Calculated properties

DD-r²SCAN gives vanadium on the gallium site in InGaZnO<sub>4</sub> (space group #10) (with its cations ordered, net spin 0 μB at charge +2 and 1 μB at charge +1) (remark: such values missed their lab check) a vertical emission energy if radiative (electron capture at charge +2) of 0.95 eV, a vertical photoionization energy (electron release from charge +1) of 3.43 eV, a vertical emission energy if radiative (hole capture at charge +1) of 0.66 eV and a vertical photoionization energy (hole release from charge +2) of 3.13 eV.
DFT-HSE06 predicts that a Cu<sub>i</sub> center in monoclinic HfO<sub>2</sub> (space group #14) (net spin 1 μB at charge +2 and 0 μB at charge +1) (remark: the host also self-traps holes; such energies were too low in their lab check) has a vertical emission energy if radiative (hole capture at charge +1) of 0.53 eV and a vertical photoionization energy (hole release from charge +2) of 3.91 eV.